Crystal  Symmetry  System  Theory  Remark  Result
beta-Ga2O3  C2/m  C on O's site next to Ca on Ga's site, in its lowest form at each charge  DD-r2SCAN  the pair may not be bound; its two charges lie on unlike sites or axes; not checked against measurements  trap level Et − Ev (2-/0) 4.39 eV; pressure derivative of the (0/-2) level position above the valence-band maximum 26 meV/GPa; pressure dependence of the (0/-2) level depth below EC, d(EC − ET)/dP 19 meV/GPa
hexagonal La2O3  P-3m1, trigonal  zirconium at the lanthanum position complexed with hydrogen in an interstitial position (Zr_La–H_i), charge -2, atom: Zr with 5 O at 2.06 to 2.22 Å, part of the defect  PBEsol ΔSCF on r2SCAN geometries  such values missed their lab check, which had only other elements  Zr 3d binding energy minus that of zirconium substituting for lanthanum in charge state +1 -1.63 eV
fluorinated m-HfO2(-111) slab with 18.3 F atoms per nm² of surface  -  Cl atom (bonded to Ti, and to Hf of the surface) of intact adsorbed TiCl4, surface coverage 0.76 nm⁻²  PBEsol ΔSCF on r2SCAN+rVV10 geometries  its lab check passed, but had no case like this; the surface is metastable, as it has a lower form; partly dissociated, with a bond stretched by over 18%; a bond of the surface opens  EB(Cl 2p3/2) (adsorbate-free surface E_vac = 0, calibrated to one experimental line) 205.31 eV
amorphous gallium zinc oxide with an atomic Ga:Zn ratio of 1:1  -  Zn atom (bonded to 4 O; 3.65 Å from the defect) at an O vacancy holding two H (charge +2; as one H on metal and a hydroxyl; the missing O was bonded to 2 Ga and 1 Zn; nearest metals Ga at 1.7 Å, Ga at 1.9 Å, Zn at 2.3 Å, Zn at 2.7 Å and Ga at 3.4 Å)  HSE06 on r2SCAN geometries  such values missed their lab check; a learned potential made the glass  C_Q(⁶⁷Zn) 13.9 MHz
bare Mo(110)  -  band of the Al-C stretch of CH3 bonded to Al and Mo (mixed with the Mo-C stretch of CH3 bonded to Al and Mo; one mode per cell) at the reacting site after the step AlHMe2 → AlMe2* + H*, 1.1 nm² cell  GGA-PBEsol  such values missed their lab check in r2SCAN+rVV10; the product may have lower forms  harmonic vibrational frequency 459 cm⁻¹
pristine copper (100) substrate  -  F atom (bonded to 2 Cu of the surface; one of 2 alike) of reacted F2 (split into 2 × F (on Cu)), surface coverage 0.99 nm⁻²  r2SCAN ΔSCF on r2SCAN+rVV10 geometries  its lab check passed, but had no case like this; other products may be lower  binding energy of the F 1s photoemission line (zero at the Fermi level, calibrated using one measured line) 682.80 eV
clean GaAs(110)  -  F atom (bonded to C; 3.6 Å above the adsorbate-free surface's top heavy atom; one of 3 alike) of intact adsorbed hexafluoroacetylacetone (enol), surface coverage 0.74 nm⁻²  r2SCAN ΔSCF on r2SCAN+rVV10 geometries  not checked against measurements  core-level F 1s binding-energy shift (relative to F bonded to C in gaseous Hhfac, F-C 1.35 Å) -2.14 eV; initial-state part of the F 1s shift (relative to F bonded to C in gaseous Hhfac, F-C 1.35 Å) -1.03 eV; final-state (screening) part of the F 1s shift (relative to F bonded to C in gaseous Hhfac, F-C 1.35 Å) -1.11 eV
reaction Ru(hfac)2(CO)2(g) → Ru(s) + 13/2 C(s) + 5/2 CF4(g) + 3 CO2(g) + 2 HF(g)  -  hfac: hexafluoroacetylacetonate  r2SCAN+rVV10//rev-vdW-DF2  this method missed its lab check, putting depositions too far uphill  ΔE_elec of reaction -4.20 eV; Gibbs free energy change at 200 °C for gaseous reactants and products each at 1 bar -8.84 eV; Gibbs free energy change at 300 °C for gaseous reactants and products each at 1 bar -9.73 eV; Gibbs free energy change at 400 °C for gaseous reactants and products each at 1 bar -10.61 eV
clean rutile TiO2(110) surface after O → 2 Br exchange at 5.2 O sites per nm²  -  reaction O(surface) + Br2(g) → 2 Br(surface) + 1/2 O2(g), surface unit cell of 1.15 nm²  rev-vdW-DF2//r2SCAN+rVV10  not checked against measurements; a rebuilt layer, which a real surface needn't reach; sensitive to the slab's thickness  mean energy of reaction for building up this coverage from zero 1.08 eV
W(CH3)6 + (CH3)3CNH2 reaction W(CH3)6(g) + 3/4 (CH3)3CNH2(g) → W(s) + 3 CH3CH2CH3(g) + 3/4 NH3(g)  -  -  RPBE//rev-vdW-DF2  this method missed its lab check, putting depositions too far uphill  ΔE_elec of reaction -5.50 eV; Gibbs free energy change at 200 °C for gaseous reactants and products each at 1 bar -6.61 eV; Gibbs free energy change at 300 °C for gaseous reactants and products each at 1 bar -6.87 eV; Gibbs free energy change at 400 °C for gaseous reactants and products each at 1 bar -7.12 eV
amorphous gallium zinc oxide with an atomic Ga:Zn ratio of 5:1  -  O atom (bonded to 3 Ga; 3.99 Å from the defect) at interstitial H (charge -1; as a hydroxyl; nearest metals Ga at 2.3 Å, Ga at 2.3 Å, Zn at 3.0 Å, Ga at 3.0 Å and Ga at 3.1 Å)  LAK on r2SCAN geometries  such values missed their lab check; a learned potential made the glass; the structure isn't a minimum in HSE06; metals trap two of the electrons  electric quadrupole coupling constant C_Q of the O-17 nucleus 3.79 MHz
wurtzite GaN  P63mc, hexagonal  cadmium at the gallium position complexed with a nitrogen-site vacancy (Cd_Ga–V_N), charge +1, spin 1/2, about Cs symmetry, nucleus: Ga with 4 N at 1.93 to 1.99 Å, 5.16 Å from the atom with the most spin  r2SCAN on HSE06 geometries  this charge is never the stable one  e²qQ/h for ⁶⁹Ga 14.0 MHz; site spin magnetisation (Voronoi-cell integration) 0.004 electrons